Computed values

- σ-Ta2Al (P42/mnm), -0.5% uniaxial strain along [100]: EAM (force field) ΔE vs. the undeformed cell 0.197 meV per atom, uniaxial tensile stress (negative in compression) -0.693 GPa
- B3N2P (Fmm2): GFN1-xTB (tight binding) electron band mass 0.96 m₀
- chalcopyrite CuAlS2, +1% biaxial strain in the (001) plane: GGA-PBEsol orientationally averaged effective hole mass (harmonic average) 0.654 m₀, ΔE vs. the undeformed cell 1.007 meV per atom, avg. in-plane stress (+ = tension) 0.947 GPa; vs lab value: unstrained CuAlS2 (I-42d): hole mass 1.1 m_e (single crystal, heavy holes, topmost valence band V1, from exciton translation mass 1.0-1.3, exciton reflectivity analysis)
- Zr4TaN4 (I4/m, No. 87), +3% biaxial strain in the (001) plane: PET-OMat-S (machine-learned potential) ΔE vs. the undeformed cell 31.10 meV per atom, avg. in-plane stress (+ = tension) 11.95 GPa
- CuCrTe2 (Cm, No. 8): GGA-PBEsol (remark: not the ground state) density of states N(E) averaged over approximately EF ± 0.4 eV 0.349 states/eV per atom, maximum local spin moment 2.736 Bohr magnetons
- BaInTe2F (P4/mmm, No. 123): r²SCAN enthalpy of formation -1.64 eV per atom
- ZnSnO3 (Amm2): SOGGA (remark: without LO-TO splitting) highest Γ-point phonon frequency 719 cm⁻¹
- HfFe2 (Fd-3m, No. 227), spins up-up-down-down: r²SCAN density of states N(E) averaged over approximately EF ± 0.2 eV 1.048 states/eV per atom, maximum local spin moment 1.937 Bohr magnetons